Simulation summary

formula, symmetry, case, functional, remark, result
ordered Sr1.5Ca0.5GeS4, No. 5, -, HSE06, -, theoretical band gap 3.33 eV
NbNi4Al5 (1 1 0), No. 123, slab thickness = 8.1 Å, MACE-MPA-0 (machine-learned potential), -, E_surf 1.65 J/m2
ordered Ga0.4Al0.5In0.1P0.4Sb0.6, No. 8, -, r²SCAN, -, effective mass of electrons 0.20 m₀
Pb2Cd2SnSe5, No. 166, -, PBEsol, doubtful: the gap is so narrow that the bands may be inverted, effective mass of electrons 0.18 m₀
HfSe3, No. 11, "Bi on the Se site (Bi(Se)) (site 2 of 3), 1-in-24 replacement", r²SCAN+D3(BJ), doubtful, substitution energy 1.45 eV
CeRu4Sn6, I-42m, "(001) surface, 4.9 Å film", r²SCAN, doubtful, vacuum work function 4.63 eV
ordered Sr0.5Ca0.5TiO3 (1 0 0), No. 121, slab thickness = 10.8 Å, vdW-DF2, -, ionization potential 6.42 eV
Zr2PdSb3, No. 115, -, PBEsol, -, volume 21.8 Å^3/atom
HfNbIn, I4mm, "(110) surface, 17.5 Å film", HSE06, -, vacuum work function 4.52 eV
La2Pd4ZnAl3, No. 21, "Ba on the La site (Ba(La)), 1-in-8 replacement", r²SCAN, -, a-axis length 6.134 Å; lattice parameter b 6.434 Å; lattice parameter c 10.07 Å; avg. dopant–NN distance (18 neighbors) 3.449 Å; relative change in volume per atom 0.959 %
Cr2Pd5Pt, No. 139, -, r²SCAN, not the ground state, formation energy -0.18 eV/atom
VSiO3, -, "(001)-oriented slab, ca. 10 Å thick, in the ordered crystal's own setting, outermost O sites occupied by S", r²SCAN, -, E_vac − E_CBM 3.27 eV
Ni3Cu2Al (0001), No. 164, slab thickness = 12.3 Å, HSE06, -, vacuum work function 4.77 eV
Cu3SbTe4, I-42m, "(100) surface, 9.0 Å film", PBEsol, -, E_surf 0.53 J/m2
InS, R-3m, "sheet, 3 layers", rVV10, -, energy of cleavage 0.33 J/m2
ordered AlAs0.5Sb0.5 (0 1 0), No. 26, slab thickness = 21.7 Å, HISS, -, theoretical direct band gap 1.574 eV
Sc3Zr, C2/m, "neutral Zr vacancy, 32-atom cell, Sc-rich", PBEsol, -, E_f 1.67 eV
WSeTe, -, sheet, HSE06, -, DOS within ~0.4 eV of E_F 0.175 states/eV per atom
Ag2HfCl6, No. 162, -, LDA, -, effective mass of electrons 0.61 m₀
CdO, Fm-3m, "(001) surface, 11.8 Å film", PBEsol+SOC, doubtful, vacuum work function 4.99 eV
AlSnS2 (11-20), No. 166, slab thickness = 6.9 Å, BLYP, -, vacuum work function 5.21 eV
Rb2Na2ThO4, No. 12, "neutral interstitial H (H(i)), 27-site supercell, all Δμ = 0 relative to the elemental phases", r²SCAN+D3(BJ), -, E_f 1.00 eV
Mn2Fe2Pd3Ni, No. 22, -, SevenNet-0 (machine-learned potential), doubtful: it relaxed to a cell whose proportions differ from the given one's by over 8%, volume 14.2 Å^3/atom
Sc6RuP2 (10-10), No. 189, slab thickness = 6.2 Å, HSEsol+SOC, -, vacuum work function 2.88 eV
Rb2Co2NiS4, No. 69, "neutral Ni vacancy (V(Ni)), supercell of 36 atoms", PBEsol, -, total spin magnetic moment of the cell 10 μ_B; largest on-site spin moment 1.063 μ_B
NbB4, No. 12, -, HSE06, -, volume 9.0 Å^3/atom
Cd4HgS2Se3, R3m, "(11-20) surface, 6.4 Å film", TASK, -, E_vac − E_CBM 3.49 eV
Ca3Ga2Ge4, No. 12, "In on the Ge site (In(Ge)) (next to 1 Ga and 2 Ge), 1-in-12 replacement", optB88-vdW, doubtful: it includes the strain energy of another functional's geometry, substitution energy 0.39 eV
WSi4C5, R3m, "Nb substituting for W, 1 in 4", PET-MAD-S 1.6 (machine-learned potential), -, substitution energy -0.89 eV
Na2CdSiSe4 (1 0 0), No. 82, slab thickness = 16.7 Å, HSE06, -, theoretical direct band gap 2.979 eV
Ag2Zn5Al, No. 139, "neutral Zn vacancy (V(Zn)) (next to 4 Ag and 8 Zn), supercell of 32 atoms", r²SCAN, -, mean radial displacement of the defect's first coordination shell (positive outward) -0.027 Å; displacement d_max of the most displaced host atom 0.064 Å
Zr3S, No. 82, -, r²SCAN, -, a-axis length 10.88 Å; lattice parameter c 5.266 Å; ρ 6.513 g/cc; mean nearest-neighbour (NN) spacing 2.684 Å; shortest interatomic distance d_min 2.667 Å